First-principles data

CoRu3Sc2 (R-3m, No. 166) by PBEsol+SOC -> net magnetization 0.08 μB/atom